Calculated properties

We ran DD-PBE0 on HSE06 geometries on Ti on a lattice site in Si (charge -1, spin 1/2, about D2d symmetry, nucleus: Si with 4 Si at 2.33 to 2.36 Å, 3.89 Å from the atom with the most spin, mean of 8 alike) (remark: sensitive to the k-mesh) and found that its local spin population from Voronoi analysis is 0.007 electrons.
When the Au interstitial in beta-Si3N4 (space group P6_3/m) (charge 0, spin 1/2, about C3h symmetry, nucleus: Si with 4 N at 1.73 Å, 6.06 Å from the atom with the most spin, mean of 6 alike) is calculated with DD-PBE0 on HSE06 geometries, the local spin population from Voronoi analysis is 0.000 electrons.
We ran r2SCAN on HSE06 geometries on a C vacancy defect complexed with a Mg-on-Si substitution in 4H-SiC (space group P6_3mc) (4H polytype, charge +1, spin 1/2, on the hexagonal site of Si and the quasi-cubic site of C, about C1 symmetry, nucleus: C with 3 Si at 1.85 to 1.86 Å and 1 Mg at 2.21 Å, with the most spin) and found that its local spin population from Voronoi analysis is 0.493 electrons.
When a Na-on-Hf substitution in monoclinic HfO2 (charge -2, spin 1/2, about C1 symmetry, nucleus: Hf with 7 O at 1.98 to 2.28 Å, 4.68 Å from the atom with the most spin) is calculated with DD-PBE0 on HSE06 geometries (remark: this charge is never the stable one), the local spin population from Voronoi analysis is 0.000 electrons.
We ran PBEsol on HSE06 geometries on the H interstitial complexed with a B-on-Ge substitution in zinc-blende Si0.5Ge0.5 (space group F-43m) (an ordered alloy, charge -1, spin 1/2, about C3v symmetry, nucleus: Si with 4 Ge at 2.40 to 2.41 Å, 6.79 Å from the atom with the most spin, mean of 3 alike) (remark: this charge is never the stable one; probably depends on the cell's size) and found that its local spin population from Voronoi analysis is 0.002 electrons.
We ran r2SCAN on HSE06 geometries on a Sc-on-Si substitution in alpha-quartz SiO2 (space group P3_221) (charge +1, spin 1, about C1 symmetry, nucleus: Si with 4 O at 1.61 to 1.66 Å, 1.66 Å from the atom with the most spin) (remark: a lower, rearranged state exists) and found that its local spin population from Voronoi analysis is -0.002 electrons.
We ran r2SCAN on HSE06 geometries on a N-on-O substitution complexed with an Al-on-Ga substitution in InGaZnO4 (space group P2/m) (Ga and Zn ordered in rows, charge +2, spin 1/2, on the O site with 2 Ga and 2 Zn at a mean 1.99 Å, about Cs symmetry, nucleus: Al with 4 O at 1.76 to 2.04 Å and 1 N at 1.85 Å, part of the defect, 1.85 Å from the atom with the most spin) and found that its local spin population from Voronoi analysis is 0.000 electrons.
When a vacancy of Ga in zinc-blende GaAs (space group F-43m) (charge 0, spin 3/2, about C3v symmetry, nucleus: As with 4 Ga at 2.45 to 2.47 Å, 4.02 Å from the atom with the most spin, mean of 3 alike) is calculated with PBEsol on HSE06 geometries (remark: not a gapped ground state in this method), the local spin population from Voronoi analysis is 0.043 electrons.
We ran PBEsol on HSE06 geometries on Fe on Zr's site in monoclinic ZrO2 (space group P21/c) (charge +2, spin 3, about C1 symmetry, nucleus: Zr with 7 O at 2.04 to 2.28 Å, 3.13 Å from the atom with the most spin) (remark: not a gapped ground state in this method) and found that its local spin population from Voronoi analysis is 0.003 electrons.
We ran PBEsol on HSE06 geometries on Si on N's site in wurtzite AlN (space group P63mc) (charge +2, spin 3/2, about C3v symmetry, nucleus: Si with 4 Al at 2.39 to 2.42 Å, part of the defect and with the most spin) and found that its local spin population from Voronoi analysis is 1.343 electrons.
We ran PBEsol on HSE06 geometries on Al on Sn's site in rutile SnO2 (space group P42/mnm) (charge 0, spin 1/2, about C2v symmetry, nucleus: Sn with 6 O at 2.06 to 2.09 Å, 4.14 Å from the atom with the most spin, mean of 4 alike) and found that its local spin population from Voronoi analysis is -0.001 electrons.
We ran PBEsol on HSE06 geometries on the divacancy in Ge (at the measured lattice, charge -2, spin 1, about C2h symmetry, nucleus: Ge with 4 Ge at 2.45 to 2.51 Å, 4.0 Å from the atom with the most spin, mean of 4 alike) (remark: the ground state is unsure; probably depends on the cell's size) and found that its local spin population from Voronoi analysis is 0.023 electrons.
When a Pt-on-Zn substitution in ZnO (charge +2, spin 1, about C3v symmetry, nucleus: Pt with 5 O at 2.00 to 2.03 Å, part of the defect and with the most spin) is calculated with PBEsol on HSE06 geometries (remark: the ground state is unsure), the local spin population from Voronoi analysis is 0.938 electrons.
We ran r2SCAN on HSE06 geometries on the H interstitial complexed with a N-on-O substitution in HfSiO4 (space group I4_1/amd) (charge +1, spin 1/2, about C1 symmetry, nucleus: Si with 3 O at 1.60 to 1.61 Å and 1 N at 1.75 Å, 1.75 Å from the atom with the most spin) (remark: this charge is never the stable one) and found that its local spin population from Voronoi analysis is -0.005 electrons.
When N on O's site in Si2N2O (space group Cmc21) (charge 0, spin 1/2, about Cs symmetry, nucleus: Si with 1 O at 1.62 Å and 3 N at 1.72 to 1.73 Å, 3.87 Å from the atom with the most spin, mean of 2 alike) is calculated with HSE, the local spin population from Voronoi analysis is 0.000 electrons.
We ran PBEsol on HSE06 geometries on an O-on-P substitution in GaP (charge 0, spin 1/2, about C3v symmetry, nucleus: P with 4 Ga at 2.35 to 2.36 Å, 2.36 Å from the atom with the most spin, mean of 3 alike) and found that its local spin population from Voronoi analysis is 0.048 electrons.